r2SCAN+U gives the (11-1) facet of LuCu6Ta7O22 (P2/c) a surface energy per unit area of 1.2 J/m². r2SCAN+rVV10 predicts that the (201) facet of RbAgSe2 (P4/mbm) has a surface energy per unit area of 0.3 J/m². r2SCAN gives the (001) surface of CdBe5Se6 (P-4m2) a surface energy per unit area of 0.8 J/m². r2SCAN+rVV10 gives the (010) facet of Cu2Mg2Hg3CdGa2Te10 (C2) a surface energy per unit area of 0.3 J/m². r2SCAN gives the (11-21) facet of Ta2MoN3 (P-62m) a surface energy per unit area of 2.5 J/m². r2SCAN+rVV10 gives the (0001) facet of Ba3Sr3Ag4Te14 (P6_3/m) a surface energy per unit area of 0.5 J/m². r2SCAN+U gives the (010) facet of NaAg3Bi2Ni4V6O24 (C2/c) (remark: may be polar) a surface energy per unit area of 0.9 J/m². r2SCAN gives the (20-21) facet of TiNbN2 (P6_3/mmc) a surface energy per unit area of 2.1 J/m². r2SCAN predicts that the (001) surface of PtGaS (P21/c) has a surface energy per unit area of 0.6 J/m². r2SCAN predicts that the (111) facet of ThTc2SiC (Cmcm) has a surface energy per unit area of 2.1 J/m². r2SCAN predicts that the (112) surface of FeBe2Si3 (I4cm) (no spin) has a surface energy per unit area of 1.7 J/m². r2SCAN+rVV10 predicts that the (102) surface of CaSb2S4 (Pnma) has a surface energy per unit area of 0.4 J/m².